DFT results

intermetallic BaCdBi2 [I4/mmm, #139]
functional: r2SCAN
mean atomic volume: 34 Å3/atom

lanthanum tantalum rhenium oxide (La3TaReO10) [Cm, #8]
functional: r2SCAN
D_calc: 7.46 g/cc
formation energy with respect to competing phases: 63 meV atom⁻¹
cohesive energy: 6.84 eV atom⁻¹

yttrium molybdenum oxide (Y6MoO12) [R-3, #148]
functional: HSE06
calculated bandgap: 3.8 eV

calcium orthogermanate (Ca2GeO4) [Pnma, #62], copper at an interstitial site
functional: the study of a defect (r2SCAN, against HSE06's band edges)
defect formation enthalpy at mid-gap EF under the growth conditions most favourable to the defect: 1.72 eV
formation energy of interstitial Cu at mid-gap, referenced to elemental Cu: 1.72 eV

cesium ruthenium sulfide (CsRu2S2) [I4/mmm, #139], (001)-oriented surface
functional: r2SCAN
vacuum work function: 1.7 eV

gadolinium cobalt gallium carbide (Gd2Co2GaC) [Immm, #71]
functional: r2SCAN
mean atomic volume: 17 Å3/atom

LaMnCuP2 [I-4m2]
functional: r2SCAN
calculated bandgap: 0.0 eV

magnesium gallium telluride (MgGa2Te4) [I-4, #82]
functional: r2SCAN+rVV10
mean atomic volume: 32 Å3/atom